| Crystal | Space group | Case | Theory | Remark | Result |
|---|---|---|---|---|---|
| BaCuGe₂ | R3̄m | - | TM | doubtful: it includes the strain energy of another functional's geometry | energy of formation -0.39 eV/atom |
| GdNiIn₂ | Cmcm | - | r2SCAN | - | density of states within about 0.2 eV of the Fermi level 0.431 states/eV per atom; spin polarisation near the Fermi level -23.57 %; largest spin moment on one atom 6.910 μB |
| Sn₄AsP₃ | Pm3̄m | - | PBEsol | - | density of states within about 0.2 eV of the Fermi level 0.312 states/eV per atom; shear modulus (Hill average) 40.98 GPa; Young's modulus (Hill average) 105.3 GPa; elastic constant C11 180.4 GPa; elastic constant C12 32.30 GPa; elastic constant C44 26.96 GPa |
| VCrMnGe | F4̄3m | - | r2SCAN | doubtful | density of states within about 0.2 eV of the Fermi level 0.521 states/eV per atom; mean Fermi velocity 2.569 10⁵ m/s; spin polarisation near the Fermi level -99.71 %; largest spin moment on one atom 1.847 μB |
| Ni₃AgCu₄ | P2/m | - | PBEsol | - | net moment 0.02 μB/atom |
| Au₈In₂SnPbSb₄ | Cmmm | - | LDA | - | density of states within about 0.4 eV of the Fermi level 0.420 states/eV per atom |
| MnNbCo₄ | F4̄3m | - | vdW-DF2 | - | energy of formation -0.11 eV/atom |
| C₅H₅N₃O | P1̄ | at p = 8 GPa | rVV10 | - | lowest optical phonon at the zone centre (negative if imaginary) 70.86 cm⁻¹ |
| NdCuGa3 | I4mm | - | WC | - | net moment 0.68 μB/atom |
| ZrPtSSe3 | Pm | - | LDA | - | calculated band gap 0.28 eV |
| IrCoSi | P4/nmm | - | PBEsol+SOC | - | density of states within about 0.2 eV of the Fermi level 1.039 states/eV per atom |
| Sr3Ga3Ge2TaO14 | P321 | - | HSE06 | doubtful | hole mass (harmonic mean over directions) 3.106 m_e |